Simulation summary

δ-TiH2 [Fm-3m, No. 225], Fe atom occupying a Ti lattice site, 1 in 8; r2SCAN; ΔE_sub 2.18 eV
MgZnO2 [R-3m], N substituting for O (next to 3 Mg and 3 Zn), 1 in 16; PBE; ΔE_sub 5.00 eV
4H-SiC [P63mc, No. 186], Al atom occupying a Si lattice site (site 2 of 2), 1 in 16; AM05 (remark: doubtful: it includes the strain energy of another functional's geometry); ΔE_sub 1.96 eV
Sc2O2Se [I4/mmm], Cl substituting for Se, 1 in 5; r2SCAN; ΔE_sub -0.11 eV
ordered Mg0.5Cd0.5S [P3m1, No. 156], P atom occupying a S lattice site (next to 1 Cd and 3 Mg), 1 in 18; SCAN (remark: doubtful: it includes the strain energy of another functional's geometry); ΔE_sub 3.37 eV
kyanite (Al2SiO5) [P-1], Cd substituting for Al (site 3 of 4), 1 in 8; MACE-MPA-0+D3(BJ) (machine-learned potential); ΔE_sub 7.13 eV
O4 Sn1 Ti1 [Cmmm, No. 65], vanadium atom occupying a Ti lattice site, 1 in 4; PBE (remark: doubtful: it includes the strain energy of another functional's geometry); ΔE_sub 2.37 eV
rocksalt PbSe, In atom occupying a Pb lattice site, 1 in 16; PBE (remark: doubtful); ΔE_sub 0.56 eV
cubic Si3N4, Ge atom occupying a Si lattice site (6-fold site), 1 in 12; MACE-MPA-0 (machine-learned potential); ΔE_sub 2.78 eV
Ga1 In2 Se3 [P1, No. 1], Cd atom occupying a Ga lattice site (site 2 of 2), 1 in 6; MACE-MPA-0+D3(BJ) (machine-learned potential); ΔE_sub 0.70 eV
Zr2Sn2S3Se5 [P1], As substituting for Se (site 4 of 5), 1 in 10; PET-MAD-S 1.6+D3(BJ) (machine-learned potential); ΔE_sub 1.84 eV
Al1 In5 N6 [P3m1, No. 156], Si atom occupying an In lattice site (site 1 of 5), 1 in 15; PW91 (remark: doubtful: it includes the strain energy of another functional's geometry); ΔE_sub -2.24 eV
ordered AlSb0.75As0.25 [P-43m, No. 215], Si atom occupying a Sb lattice site, 1 in 12; PBEsol; ΔE_sub 1.01 eV
As1 Au3 S3 [R3c, No. 161], Sb atom occupying an As lattice site, 1 in 4; PBEsol; ΔE_sub -0.41 eV
Mo2 Si4 Ta3 Zr3 [Amm2, No. 38], Mn atom occupying a Mo lattice site (next to 1 Mo, 4 Si, 6 Ta and 4 Zr), 1 in 4; SCAN (remark: doubtful: it includes the strain energy of another functional's geometry); ΔE_sub 0.47 eV
bcc Li, substitutional Y impurity, 1 in 54; MACE-MPA-0 (machine-learned potential); ΔE_sub 0.69 eV
hexagonal CdH2O2, Sb atom occupying a Cd lattice site, 1 in 9; r2SCAN+rVV10; ΔE_sub 2.21 eV
S4 Sn1 V1 [P2/m, No. 10], Sb atom occupying a Sn lattice site, 1 in 4; PET-OMat-S (machine-learned potential) (remark: not the ground state; doubtful: it includes the strain energy of another functional's geometry); ΔE_sub 0.29 eV
Mo6C5 [C2/m], P substituting for C (site 2 of 3), 1 in 15; PBE (remark: doubtful: it includes the strain energy of another functional's geometry); ΔE_sub 0.85 eV
Al1 As2 In5 P4 [Cm, No. 8], Ge atom occupying a P lattice site (site 2 of 3), 1 in 12; PBEsol (remark: doubtful); ΔE_sub 1.45 eV
Ga1 In2 N3 [P3m1, No. 156], Pb atom occupying an In lattice site (site 4 of 4), 1 in 12; PET-OMat-S (machine-learned potential); ΔE_sub 1.89 eV
Bi1 S4 V1 [P-6m2, No. 187], Cd atom occupying a Bi lattice site, 1 in 4; PET-OMat-S (machine-learned potential) (remark: doubtful: it includes the strain energy of another functional's geometry); ΔE_sub 0.39 eV
B1 Ga1 P2 [R3m, No. 160], In atom occupying a Ga lattice site, 1 in 7; LDA; ΔE_sub 1.36 eV
B1 Mg1 Na1 O3 [C2/c, No. 15], Ge atom occupying a B lattice site, 1 in 6; MACE-MPA-0+D3(BJ) (machine-learned potential); ΔE_sub 4.51 eV